Simulation summary

According to r2SCAN+rVV10, a neutral Ge atom on In's site in bare InSb(110) surface (periodic surface cell, 1.80 nm²) has a top-layer Ge Bader charge of -0.02 e, a net atomic charge of Ge from Bader analysis, second layer of 0.07 e, a Bader charge of the Ge atom in the third atomic layer of 0.10 e, a net Bader charge on the Ge atom, fourth atomic layer of 0.12 e and a Bader partial charge on germanium in the 6th atomic layer of 0.12 e.
According to r2SCAN+rVV10, the point defect Ge_Te in Bi3SbTe6 (R-3m) (at the 6c lattice site of an ordered alloy, surrounded by 3 bismuth atoms averaging 3.07 Å from the site) has a Bader charge of the Ge atom in charge state +4 of 0.39 e and a Bader charge of the Ge atom in charge state -2 of -0.17 e.
At the r2SCAN+rVV10 level, a neutral Ge atom on Ga's site in bare GaP(110) surface (periodic surface cell, 1.25 nm²) shows a top-layer Ge Bader charge of 0.56 e, a net atomic charge of Ge from Bader analysis, second layer of 0.74 e, a Bader charge of the Ge atom in the third atomic layer of 0.74 e, a net Bader charge on the Ge atom, fourth atomic layer of 0.76 e and a Bader partial charge on germanium in the 6th atomic layer of 0.71 e.
At the r2SCAN+rVV10 level, Ge on Al's site in Al4Sb3As (P-43m) (an ordered alloy) shows a Bader charge of the Ge atom in charge state +1 of 0.17 e.